DFT results

According to r2SCAN, Ba2TaO4 [I4/mmm] (at 2 GPa) has a density of states within about 0.2 eV of the Fermi level of 0.297 states/eV per atom.
According to PBEsol, L12 TiPd3 [Pm-3m] has a density of states within about 0.2 eV of the Fermi level of 0.574 states/eV per atom and a mean Fermi velocity of 2.061 10⁵ m/s.